{"compound": "Hf2SnS6", "space_group": "P-3m1, #164", "system": "at 1 GPa", "method": "r²SCAN+D3(BJ)", "softest optical mode frequency at q = 0 (negative if unstable) [cm-1]": 23.19}
{"compound": "Na2Mg2PAs", "space_group": "P4mm, #99", "method": "PET-MAD-S 1.6 (machine-learned potential)", "softest optical mode frequency at q = 0 (negative if unstable) [cm-1]": 81.99, "average lattice thermal conductivity at room temperature [W/m-K]": 2.140, "κ_lat ⊥ c at room temperature [W/m-K]": 2.504, "phonon thermal conductivity along the c-axis at room temperature [W/m-K]": 1.411, "mean κ_lat of the monoisotopic crystal at room temperature [W/m-K]": 2.166}